Simulation summary

Ra2LaMoO6 (Fm-3m) by PBEsol+U+SOC => calculated bandgap 0.0 eV
Cu4 S6 Si1 Sn1 (Cm), -3.6% biaxial strain parallel to (001) by DFT (r2SCAN) => volume per atom 18 Å^3/atom
ScInGaAl (Pmmm) by hybrid DFT (HSE06) => lowest zone-center optical phonon frequency (negative if imaginary) 107.8 cm^-1
Ge2 Se6 Te1 (C2/m), using the Sn2TeSe6 cell parameters by vdW-DF-cx => DOS near EF (about ±0.2 eV) 0.149 states/eV per atom
Cu1 Ir1 Zr1 (Cmcm), under 10 GPa by DFT (r2SCAN) => volume per atom 16 Å^3/atom
Cd1 Ga1 Zn2 (P4/mmm) by hybrid DFT (HSE06) => lowest zone-center optical phonon frequency (negative if imaginary) 44.80 cm^-1
C2 Ru4 S1 Se1 (P-6m2) by HSE03+SOC => volume per atom 13 Å^3/atom
lithium borocarbide (P-6m2) by DFT (r2SCAN) => lowest zone-center optical phonon frequency (negative if imaginary) 342.6 cm^-1